Computed values

| Crystal | Case | Functional | Remark | Result |
|---|---|---|---|---|
| HNMe2 adsorbed on AlN(10-10), with one NH2 on each top Al and one H on each top N | coverage 1.08 × 10¹⁴ cm⁻², molecular state | ωB97M-V//r2SCAN+rVV10 | not checked against measurements | binding energy to the surface (negative if bound) -0.50 eV |
| H-precovered Ru(0001) (11.8 H per nm²) with adsorbed RuOF₄ | surface cell area 1.02 nm² | rev-vdW-DF2 | this method missed its lab check on clean surfaces | ΔE_ads (negative for stable adsorption) -3.05 eV; adsorption energy difference from the bare surface (positive if weaker) 1.56 eV |
| CO-precovered Mo(110) (10.7 CO per nm²) with adsorbed MoOF₄ | surface cell area 1.12 nm² | optB88-vdW//rev-vdW-DF2 | the same calculation in rev-vdW-DF2 missed its lab check on clean surfaces; a ligand has nearly left the adsorbed molecule | ΔE_ads (negative for stable adsorption) -1.05 eV |
| HNEt2 adsorbed on Si(111), with one H on each top Si atom | coverage 0.87 × 10¹⁴ cm⁻², molecular state | ωB97M-V//r2SCAN+rVV10 | not checked against measurements | binding energy to the surface (negative if bound) -0.39 eV |
| SiHCl₃/Si₀.₅Ge₀.₅(100) with OH bonded to the dimer Si and H bonded to the dimer Ge, alternating from side to side along the row | coverage 0.82 × 10¹⁴ cm⁻², molecular state | ωB97M-V//r2SCAN+rVV10 | not checked against measurements; one random arrangement of the alloy; at best metastable, as a reacted form is lower in r2SCAN+rVV10 | binding energy to the surface (negative if bound) -0.52 eV |
| C2H4 adsorbed on hydroxylated monoclinic HfO2(001), with 7.6 bridging OH per nm² | coverage 0.95 per nm², intact | RPBE-D3//r2SCAN+rVV10 | not checked against measurements | binding energy to the surface (negative if bound) -0.39 eV |
| CH3C(CH2)NH2 adsorbed on Co/Si-terminated CoSi2(110) | - | r2SCAN+rVV10//rev-vdW-DF2 | the same calculation in rev-vdW-DF2 missed its lab check | ΔE_ads (negative for stable adsorption) -1.90 eV; formation energy E_f with respect to gaseous CH₄, NH₃ and H₂ 1.75 eV |
| (3-dimethylaminopropyl)dimethylindium adsorbed on hydroxylated bixbyite In2O3(111), with 3.4 bridging OH per nm² | coverage 0.56 × 10¹⁴ cm⁻², molecular state | r2SCAN+rVV10 | not checked against measurements; partly dissociated, with a bond stretched by over 18%; electrons probably enter the slab's conduction band, so it's sensitive to the cell and method; a bond of the surface opens | binding energy to the surface (negative if bound) -1.30 eV |